Task: estimate the r2SCAN+rVV10 result for a wurtzite-structured Al<sub>0.75</sub>Y<sub>0.25</sub>N(0001) thin film with hafnium (0001) top and bottom electrodes shorted together (8 cation planes thick, ordered alloy with zigzag chains of the rarer cation, hcp Hf strained to fit the film, single domain, at the interface that the polarization points toward) (remark: not checked against measurements; the electrode is strained by up to 5.0%; an interface reacted).
Answer: Y(film)–Hf(electrode) contacts per unit interface area 8.1 per nm², shortest contact distance between film Y and electrode Hf atoms 3.30 Å and average Y–Hf contact length (Y in the film, Hf in the electrode) 3.30 Å